Computed values

crystal & system & method & remark & s-like net spin within the atom's PAW radius [electrons] & atomic p spin population (PAW sphere) [electrons] & d spin density integrated over the atom's PAW sphere [electrons] \\
\hline
InGaZnO4 (amorphous, quench rate = 270 K/ps) & In atom (neighbours O at 2.14, 2.16, 2.25 and 2.27 Å; nearest metal Ga at 3.06 Å; 2.02 Å from the defect) with the most spin in its sphere at an O vacancy holding one H (charge 0; as H on metal; the missing O was bonded to 2 In and 1 Ga; nearest metals In at 2.0 Å, Zn at 2.2 Å, Zn at 2.6 Å, Zn at 2.7 Å and Ga at 2.9 Å) & HSE06 on r²SCAN geometries & a learned potential made the glass; it may ionize in a larger cell & 0.218 & 0.065 & 0.004 \\